{"compound": "Sr2Au3Si", "space_group": "Pmm2, #25", "method": "HSE12s+SOC", "theoretical band gap [eV]": 0.00}
{"compound": "YVS4", "space_group": "P-1, #2", "method": "PET-OMat-S+D3(BJ) (machine-learned potential)", "shear modulus (Hill average) [GPa]": 11.84, "Young's modulus (Hill average) [GPa]": 30.05, "Poisson's ratio (Hill average)": 0.269}
{"compound": "Al6P5As", "space_group": "C222, #21", "system": "+2.4% uniaxial strain along [010]", "method": "GFN1-xTB (tight binding)", "energy relative to the unstrained cell [meV/atom]": 2.557, "uniaxial stress, positive in tension [GPa]": 1.629}
{"compound": "V2CSb", "space_group": "P6_3/mmc, #194", "method": "HSE06 hybrid DFT", "volume [Å³ per atom]": 13.3}
{"compound": "Mg2Cd2S3Te", "space_group": "R3m, #160", "method": "r2SCAN meta-GGA", "lowest optical phonon at the zone centre (negative if imaginary) [cm⁻¹]": 33.41}
{"compound": "tolovkite (IrSbS)", "space_group": "P2_13, #198", "method": "r²SCAN+D3(BJ)", "remark": "without LO-TO splitting", "highest zone-center phonon frequency [cm⁻¹]": 364}
{"compound": "Sr2TiNbO6", "space_group": "I4/m, #87", "system": "+3% uniaxial strain along [110]", "method": "r2SCAN meta-GGA", "lattice constant c [Å]": 7.909, "density [g/cm³]": 5.372, "mean distance to the nearest neighbour [Å]": 2.131, "shortest distance from Nb to its first shell of neighbours [Å]": 1.992, "longest distance from Nb to its first shell of neighbours [Å]": 2.046, "mean transverse strain [%]": -0.601}
{"compound": "Ca2NCl (calcium nitride chloride)", "space_group": "R-3m, #166", "method": "HSE06 hybrid DFT", "theoretical band gap [eV]": 3.52}